DFT results

* Sr3PbF8 in Cmmm: PBE+D3 conduction-band effective mass 0.95 mₑ
* BiNbSi in P4/nmm: r2SCAN density of states within about 0.2 eV of the Fermi energy 0.267 states/eV per atom, polycrystalline shear modulus in the Voigt-Reuss-Hill approximation 85.07 GPa, Hill Young's modulus E$_H$ 206.2 GPa, C$_{11}$ 223.3 GPa, C$_{12}$ 82.18 GPa, C$_{13}$ 74.27 GPa